{"compound": "BaZn2O3", "space_group": "Immm, no. 71", "system": "Cl_O, site 2c at 0.5 0.5 0", "method": "HSE06 hybrid DFT", "E(+1/0) - E_VBM [eV]": 3.15, "E_CBM - E(+1/0) [eV]": 0.00}
{"compound": "Ge4SeS3", "space_group": "P-1, no. 2", "system": "F_Se", "method": "HSE06 hybrid DFT", "remark": "further charges may be stable", "E(+1/-1) - E_VBM [eV]": 1.16, "E_CBM - E(+1/-1) [eV]": 0.48}
{"compound": "Sr3InRhO6", "space_group": "R-3c, no. 167", "system": "Fe_Rh", "method": "r2SCAN with HSE06 band edges", "E(+1/0) - E_VBM [eV]": 0.87, "E_CBM - E(+1/0) [eV]": 2.45}
{"compound": "Cu6SnWS8", "space_group": "F-43m", "system": "W on Sn's site", "method": "HSE06 hybrid DFT", "remark": "further charges may be stable", "E(+2/+1) - E_VBM [eV]": 0.26, "E_CBM - E(+2/+1) [eV]": 1.35, "E(+1/0) - E_VBM [eV]": 0.78, "E_CBM - E(+1/0) [eV]": 0.83}